First-principles data

Calculations on Tc_Ge in argutite (GeO2) (charge +1, spin 1, about C2h symmetry, nucleus: Ge with 6 O at 1.85 to 1.91 Å, 2.93 Å from the atom with the most spin, mean of 2 alike) with PBEsol on HSE06 geometries (remark: the ground state is unsure) yield a nuclear quadrupole coupling constant CQ of ⁷³Ge of 13.8 MHz and a Voronoi atomic spin population ρ of 0.017 electrons.